DFT results

compound, space group, system, method, remark, result
amorphous oxide with a metal composition of In:Ga:Zn = 2:1:3, -, "Zn atom (with a share of the trapped electrons; neighbours O at 1.95, 2.04 and 2.11 Å; nearest metal In at 2.71 Å; 4.38 Å from the defect) at an O vacancy holding one H (charge -1; as H on metal; the missing O was bonded to 2 In and 1 Ga; nearest metals Ga at 2.0 Å, In at 2.4 Å, In at 2.4 Å, Zn at 3.1 Å and Ga at 3.1 Å)", HSE06 on r2SCAN geometries, "such values missed their lab check; a learned potential made the glass; it may ionize in a larger cell; metals trap two of the electrons, and in HSE06 such forms are almost never as stable as charge +1; includes a lasting rearrangement of the glass; the sign means little, as η is near 1", nuclear quadrupole coupling constant C_Q of ⁶⁷Zn 15.6 MHz; quadrupolar asymmetry 1
decomposition of SiH2Cl2* to SiH2Cl* + Cl* over silicon-terminated Mo3Si(110) with preadsorbed fluorine (14.8 atoms/nm²), -, surface cell area 1.35 nm², rev-vdW-DF2, "the layer has a lower arrangement that the search missed; the surface itself rearranges; counts from the reactant's rearranged layer; the top may be too high, as its layer is in a higher form than the reactant's; may include a further rebuilding of the surface", "breaking Si-Cl bond distance at the TS 2.42 Å; absolute value of the transition-state imaginary frequency, frozen slab 232 cm⁻¹; net adsorbate charge at the transition state from Bader analysis -0.07 e; ΔE_ZPE‡ for the forward reaction -0.03 eV"
β-ZrF4(100) with one added ZrF4 unit, -, "reaction Zr* + 4 F* + 2 SiI4(g) → ZrF2I2(g) + 2 SiFI3(g) at the added Zr atom (originally bonded to 6 F), 1.54 nm² surface cell", ωB97M-V//r2SCAN+rVV10, r2SCAN+rVV10 missed its lab check on which materials etch, net reaction energy per atom removed 1.61 eV
interstitial H in amorphous In2O3 (in cells of 150 atoms), -, averaged over sites, HSE06, a learned potential made the glass; not checked against measurements; in r2SCAN it would probably ionise first at most sites; a larger cell would probably lower r2SCAN's barrier at most sites, "lowest barrier for a single H hop between metal atoms, charge state -1 0.83 eV"
V_O + H near the interface of a-HfO2 on a-SiO2, -, "depth in a-HfO2 = 2.0 Å, relative to interface 1", HSE06, one site in one model; the defect moves or rebonds away from this site; a lower structure may be missing; the passivant doesn't stay bonded at the defect; a nearby site is lower; a lower state of another sort isn't counted; includes a wider rearrangement of the stack; not checked against measurements, "binding energy of H relative to interstitial H at 3.8 Å into the amorphous HfO2, positive for bound, E_F at the a-HfO2 VBM -1.21 eV"
silicon carbide, P63mc, "substitutional O on the C site at the (3,1) single Shockley stacking fault on the (0001) plane, 4H polytype, Zhdanov stacking sequence running towards the silicon face, in the 0 charge state", r2SCAN (VASP), -, relaxation volume far from the fault 2.7 Å3
amorphous InGaZnO4 of low density (5.24 g/cm³), -, "O atom (bonded to 2 In and 2 Zn; 3.01 Å from the defect) at an O vacancy with one H 3.9 Å away (charge -1; as H on metal; the missing O was bonded to 2 In and 1 Ga; the metals nearest to the vacant site are In at 1.6 Å, In at 2.0 Å, In at 2.9 Å, In at 3.5 Å and Ga at 3.5 Å)", LAK on r2SCAN geometries, "such values missed their lab check; a learned potential made the glass; metals trap two of the electrons, and in HSE06 such forms are almost never as stable as charge +1", ¹⁷O quadrupolar coupling constant C_Q 3.53 MHz
CH3OH* → CH2OH* + H* step on Al-terminated D0₂₃-ZrAl3(110), -, -, rev-vdW-DF2, this method missed its lab check, forward activation barrier from the adsorbed reactant 1.60 eV; energy of the activated complex relative to the reactant in the gas phase 0.81 eV
reaction Al(N(CH3)2)(Cp)* → Al(N(CH3)2)* + (Cp)* on Al/Cu-terminated θ-CuAl2(101), -, -, harmonic transition-state theory on RPBE//rev-vdW-DF2, -, "log10(k_1/s⁻¹), forward step, T = 200 °C 6.6; log10(k_1/s⁻¹), forward step, T = 300 °C 7.6; log10(k_1/s⁻¹), forward step, T = 400 °C 8.4; log10 k_b (s⁻¹ per site, unit coverages) at 300 °C 10.5"
alpha-quartz SiO2, P3221, "Al on Si's site next to As on Si's site, in its lowest form at each charge", HSE06, not checked against measurements, "minimum principal component of the elastic dipole tensor for q = 0 (positive = expansive) -1.5 eV; second-largest principal component of the elastic dipole tensor for charge state 0 (positive if the defect expands the lattice) 0.7 eV; elastic dipole tensor, max. principal value (q = 0, > 0 for expansion) 2.7 eV"
amorphous oxide with a metal composition of In:Ga:Zn = 3:1:1, -, "In atom (bonded to 6 O; 3.04 Å from the defect) at interstitial H (charge -1; as a hydroxyl; nearest metals In at 2.6 Å, Zn at 2.8 Å, In at 2.8 Å, In at 2.9 Å and In at 3.0 Å)", HSE06 on r2SCAN geometries, "such values missed their lab check, which had only other elements; a learned potential made the glass; it may ionize in a larger cell; metals trap two of the electrons, and in HSE06 such forms are almost never as stable as charge +1; includes a lasting rearrangement of the glass; the sign means little, as η is near 1", C_Q (e²qQ/h) of ¹¹⁵In -136 MHz
rutile titania, P42/mnm, "Mn-on-Ti substitution (Mn_Ti), charge +1, spin 2, about C1 symmetry, nucleus: Ti with 6 O at 1.91 to 2.07 Å, 2.92 Å from the atom with the most spin, mean of 2 alike", PBEsol on HSE06 geometries, "not checked against measurements; a lower, rearranged state exists", nuclear quadrupole coupling constant C_Q of ⁴⁷Ti -19.7 MHz
disilicon dinitride oxide, Cmc21, "cleavage along the (100) plane, sinoite, lattice a > b > c, cut with one atomic plane's atoms distributed over both faces, O outermost on each", r2SCAN+rVV10 on r2SCAN geometries, "not checked against measurements; may depend on the slab's thickness; the clean faces are a reconstruction, which may need heat to form; the slab may have begun to change phase, so it may depend on the thickness", ideal work of separation to form two surfaces relaxed with (1×1) periodicity 4.79 J/m²
"hydrogenated amorphous silicon, with 10% H (modelled as H12Si108)", -, "reaction Si-Si + CH3OH → Si-OCH3 + H-Si of one molecule with one Si-Si bond, at one 2.47 Å bond picked for a low transition state, with the attacked Si bonded to 4 Si, and the leaving Si to 4 Si at angles of 102°, 104° and 135° to the bond", r2SCAN on r2SCAN+rVV10 geometries, "barely checked against measurements; a learned potential made the glass; other bonds change too; some cells of the glass have a lower form; probably about 0.2 eV too low, to judge by coupled cluster on molecules; the highest of 3 saddles", ΔE‡ (relative to the separated gas molecule and glass) 0.93 eV
hydrogen-terminated germanium (111) surface with a single hydrogen atom on every outermost germanium atom, -, "ordered monolayer of the alkyne C20H38 (Ge-H* + R-C≡CH → Ge-CH=CHR*, R = octadecyl), 4.81 × 10¹⁴ molecules/cm², 2 per cell", rev-vdW-DF2, this kind of calculation missed its lab check; such changes were mostly too negative, "vacuum level shift ΔE_vac on coating, excluding band bending -1.09 eV"
hexagonal boron nitride, -, "Be–Si complex (Be_B–Si_B), at the measured lattice, charge -1, spin 1/2, about C1 symmetry, nucleus: N with 2 B at 1.41 to 1.44 Å and 1 Si at 1.70 Å, 1.7 Å from the atom with the most spin", HSE06, this charge is never the stable one, smallest-magnitude principal value of the ¹⁴N hyperfine tensor 16.3 MHz; ¹⁴N principal hyperfine coupling constant (middle by magnitude) 16.5 MHz; ¹⁴N hyperfine A-tensor eigenvalue with the largest absolute value 25.2 MHz; core spin-polarisation contribution to the ¹⁴N Fermi contact term -2.35 MHz
elementary step (CH3)2NNH2* → N(CH3)2* + NH2* over Ru(0001) at a PhEt precoverage of 1.3 per nm², -, "1.59 nm² cell, PhEt: ethylbenzene", RPBE//rev-vdW-DF2, the clean surface's cell may differ in width, "TS energy shift, covered minus clean surface, gas-referenced 0.60 eV"
"Al2O3(1-102) (α phase), fluorinated, with 8.2/nm² terminal and 8.2/nm² bridging F", -, "surface F atom (bonded to Al, and to Hf of the adsorbate; 0.1 Å below the adsorbate-free surface's top heavy atom; F-Al 1.73 Å, F-adsorbate Hf 2.19 Å) beside reacted HfCl4 (split into Cl3Hf (on F) and Cl (on Al)), surface concentration Γ = 0.82 nm⁻²", PBEsol ΔSCF on r2SCAN+rVV10 geometries, "its lab check passed, but had no case like this; the surface is metastable, as it has a lower form; other products may be lower", "F 1s BE (vs. E_vac of the adsorbate-free surface, one-point calibration to experiment) 695.02 eV"
tantalum monocarbide, Fm-3m, "S bound to the Ta vacancy, V_Ta-trapped S, 5 Ta/6 C coordination, host C relaxed away from lattice sites, V_Ta formation counted, S delivered by H2S with H2 evolved, pure Ta reference", PBEsol on rescaled r2SCAN geometries, not checked against measurements, E_sol (no ZPE) 6.26 eV; dissolution energy with r2SCAN zero-point correction 6.20 eV
N on O's site near the interface of amorphous Al2O3 on amorphous InGaZnO4, -, "1.4 Å into the amorphous Al2O3 from interface 2, at a site bonded to 3 Al", HISS, one site in one model; a metastable level in HSE06; includes a wider rearrangement of the stack; not converged with the cell's size; the same calculation in HSE06 missed its lab check, "E(+3/+2) − E_V, with E_V of amorphous InGaZnO4 2.26 eV"
"addition of one SO4²⁻ to aqueous [Ag(SO4)(H2O)3]⁻, giving [Ag(SO4)2(H2O)]³⁻ with release of 2 H2O", -, "ligand, in any protonation state: sulfate", ωB97M-V/SMD//B3LYP-D4 with 12 explicit outer waters, this method missed its lab check; the method's mean absolute error on like measurements is 2.5 log units, log K for binding at 25 °C -2.5; standard Gibbs free energy of reaction at 25 °C 14.4 kJ mol⁻¹
Ga_As near the HfO2/GaAs(110) interface, -, "7.3 Å into the GaAs from interface 1, the upper (110) face of GaAs against HfO2, at a site bonded to 4 Ga, Fermi level at the VBM of GaAs, against α-Ga and grey As", r2SCAN, one site in one model; not checked against measurements, ΔH_f (q = +2) 3.24 eV; ΔH_f (q = +1) 2.58 eV; ΔH_f (q = 0) 2.45 eV; ΔH_f (q = -1) 2.63 eV; ΔH_f (q = -2) 3.10 eV
dissociation of adsorbed CCCHCHCO into adsorbed CCHCHCC and O on Rh(100), -, -, rev-vdW-DF2, this method missed its lab check, forward activation barrier from the adsorbed reactant 1.16 eV
rutile SnO2, P42/mnm, "In on Sn's site next to Nb on Sn's site, charge +1, spin 1/2, about Cs symmetry, nucleus: Sn with 6 O at 2.05 to 2.11 Å, 4.9 Å from the atom with the most spin, mean of 2 alike", PBEsol on HSE06 geometries, -, Voronoi atomic spin population ρ -0.001 electrons
CH3CH2I* dissociation to CH2CH2I* and H* on Ir(111) with 1.9 preadsorbed methylcyclopentadienyl groups per nm², -, surface cell area 1.61 nm², RPBE//rev-vdW-DF2, further bonds break past the saddle, reverse reaction barrier with respect to separately adsorbed products 0.21 eV
monoclinic hafnium dioxide, P21/c, "Ta–Y complex (Ta_Hf–Y_Hf), energetically preferred configuration in each charge state", HSEsol, not checked against measurements, "minimum principal component of the elastic dipole tensor for q = 0 (positive = expansive) 1.7 eV; second-largest principal component of the elastic dipole tensor for charge state 0 (positive if the defect expands the lattice) 3.5 eV; elastic dipole tensor, max. principal value (q = 0, > 0 for expansion) 7.0 eV"
wurtzite aluminum nitride, -, "Li–S complex (Li_Al–S_N), charge +2, spin 3/2, about C3v symmetry, nucleus: Al with 3 N at 1.85 to 1.86 Å and 1 S at 2.27 Å, 3.21 Å from the atom with the most spin, mean of 3 alike", DD-PBE0 on HSE06 geometries, the ground state is unsure; the isotropic part lacks core polarization, ²⁷Al isotropic hyperfine coupling constant 0.72 MHz; ²⁷Al anisotropic hyperfine constant b (A∥ = a + 2b) 0.57 MHz
Ge on Si's site near the interface of HfO2/SiO2 on Si(001), -, "0.7 Å into the amorphous SiO2 from interface 2, the first interface of SiO2 with HfO2, at a site bonded to 4 O", HSE06, one site in one model; this method missed its lab check, "isotropic hyperfine coupling constant A_iso of the 73Ge nucleus with the most spin density, charge state -1 -931.4 MHz"
amorphous indium zinc oxide with an atomic In:Zn ratio of 5:1, -, "Zn atom (bonded to 4 O; 3.67 Å from the defect) at an O vacancy holding one H (charge -1; as H on metal; the missing O was bonded to 4 In; nearest metals In at 1.7 Å, In at 2.4 Å, In at 2.4 Å, In at 2.8 Å and Zn at 3.4 Å)", LAK on r2SCAN geometries, "such values missed their lab check; a learned potential made the glass; metals trap two of the electrons, and in HSE06 such forms are almost never as stable as charge +1", nuclear quadrupole coupling constant C_Q of ⁶⁷Zn -24.6 MHz
amorphous In-Ga oxide (In:Ga = 2:1), -, metal with a share of the trapped electrons at an O vacancy holding one H (charge -1; with two electrons trapped on metals), r2SCAN, "such values missed their lab check, which had only other elements; a learned potential made the glass; most sites may ionize in a larger cell; some sites aren't minima in HSE06; some sites include a lasting rearrangement of the glass; most sites are probably less stable than at charge +1", mean absolute ¹¹⁵In NQCC (C_Q) for the 13 sites with 4 O in the first coordination shell 225 MHz; mean absolute ¹¹⁵In NQCC (C_Q) for the 4 sites with 5 O in the first coordination shell 270 MHz
Si30C10O55H30 model of organosilicate glass (SiCOH) with a methyl-to-silicon ratio of 1:3, -, "reaction Si-CH3 + HBr → Si-Br + CH4 of one molecule with one Si-CH3 bond, scissile bond of 1.83 Å chosen to give a low-energy transition structure, attacked Si center bearing 3 O and 1 C, departing C bearing 3 H and 1 Si, angled 110°, 110° and 112° from that bond", rev-vdW-DF2 on r2SCAN+rVV10 geometries, the same calculation in r2SCAN+rVV10 missed its lab check on reaction energies; the glass is a bond-switching model, "energy of reaction (referenced to the free gas and pristine glass, with the byproduct desorbed to the gas phase, negative when favorable) -0.85 eV"
H interstitial close to the Si(001)/Si4O5N2 interface, -, "distance to interface 1 = 0.0 Å, in a-Si4O5N2, CN(Si) = 1 at q = +1, CN(Si) = 1 at q = -1", HSE06, one site in one model; its rebonding leaves an atom further out short of a bond, "spin-only total magnetic moment of the supercell, charge state 0 1 μ_B; nearest-neighbor distance of the H atom, to Si, charge state 0 1.473 Å; Q(H) from IAO analysis, charge state 0 -0.11 e; highest Hirshfeld atomic spin density, on Si, q = 0 0.48 μ_B"